First-principles data

Compound; System; Method; Remark; Length of the shortest zirconium–oxygen bond [Å]; Maximum bond distance r_max(Zr–O) [Å]; r(Zr_surf–N_ads) [Å]
hydroxylated monoclinic ZrO₂(1̄11) surface (4.5 bridging OH/nm²); "surface Zr atom (bonded to 6 O, and to N of the adsorbate; 1.1 Å below the adsorbate-free surface's top heavy atom) beside the adsorbed product of the step O-H* + Ta(NtBu)(NEt2)3 → O-Ta(NtBu)(NEt2)2* + HNEt2, coverage 0.75 per nm²"; r2SCAN+rVV10; the product may have lower forms; 2.11; 2.28; 2.25